r2SCAN on HSE06 geometries predicts that Sr on Hf's site next to interstitial H in monoclinic HfO2 [P21/c] (charge 0, spin 1/2, about C1 symmetry, nucleus: Hf with 7 O at 2.04 to 2.23 Å, 3.06 Å from the atom with the most spin) (remark: this charge is never the stable one; the isotropic part lacks core polarization) has an isotropic component of the ¹⁷⁷Hf hyperfine tensor of -7.45 MHz and a dipolar ¹⁷⁷Hf hyperfine coupling constant T (A∥ = a_iso + 2T) of -0.35 MHz.